First-principles data

## Ru1 Si2 Sr1(150) in Cmcm
r2SCAN meta-GGA results
work function φ: 3.66 eV

## B19 MoPt(011)
r2SCAN meta-GGA results
work function φ: 4.80 eV

## VCoP in Pnma, (112) surface
r2SCAN meta-GGA results
work function φ: 4.49 eV

## N1 Ti1 V1(110) in I4̄m2
r2SCAN meta-GGA results
work function φ: 3.22 eV

## Al2 As2 Ca1(101̄0) in P6₃/mmc
r2SCAN+rVV10 results
work function φ: 3.77 eV

## Fe3NiAl4 in Pmma, (101) surface
r2SCAN meta-GGA results
work function φ: 4.31 eV

## Fe1 Ni2 Rh1(212) in P4/mmm
r2SCAN meta-GGA results
work function φ: 4.54 eV

## Hf6 N9 Rb2(0001) in R3̄
r2SCAN meta-GGA results
work function φ: 1.18 eV

## O6 Sc4 Yb1(013) in Cmcm
DFT (PBEsol) results
work function φ: 3.30 eV

## Ba1 Ge3(101̄2) in P6₃/mmc
r2SCAN+rVV10 results
work function φ: 3.61 eV

## rock salt LaO(311) in Fm3̄m
r2SCAN+rVV10 results
work function φ: 2.54 eV

## Ba2Sc8In2Ga2O3 in I4/mmm, (001) surface
r2SCAN meta-GGA results
work function φ: 1.80 eV

## Hf2W3Al in R-3m, (01-12) surface
r2SCAN meta-GGA results
work function φ: 4.01 eV

## Bi1 Si3 Th4(011̄8) in R3̄m
r2SCAN+rVV10 results
work function φ: 3.78 eV

## Hf3 N1 Si3 Ta1 W1(0001) in P3̄1m
r2SCAN meta-GGA results
work function φ: 3.61 eV

## C1 Mo2 Nb3 Si3(112̄2) in P6₃/mcm
r2SCAN meta-GGA results
work function φ: 4.32 eV

## Ac1 Ge1 In1(010) in Cmcm
r2SCAN meta-GGA results
work function φ: 2.72 eV

## Ag3 Ba2 Na1 Te9 Y3(010) in Cmcm
DFT (PBEsol) results
work function φ: 3.32 eV

## C3 Hf6 N5(011̄5) in P3̄m1
r2SCAN meta-GGA results
work function φ: 2.71 eV

## Al3 Fe2(112) in C2/m
r2SCAN meta-GGA results
work function φ: 4.44 eV

## Nb3 O10 Rb2 Sr2(001) in I4/mmm
r2SCAN+rVV10 results
work function φ: 1.66 eV

## Co5NiPt2 in P2/m, (001) surface
r2SCAN meta-GGA results
work function φ: 4.90 eV

## Ca1 Ga2 Si2(011̄1) in P3̄m1
r2SCAN meta-GGA results
work function φ: 3.65 eV

## Mo2GeC in P63/mmc, (10-12) surface
r2SCAN meta-GGA results
work function φ: 4.07 eV